Computed values

[PBEsol] Al3CuTi (space group P3m1), Rh substitutional on Cu, 1 in every 6 substituted: DOS near E_F (about ±0.4 eV) = 0.583 states/eV per atom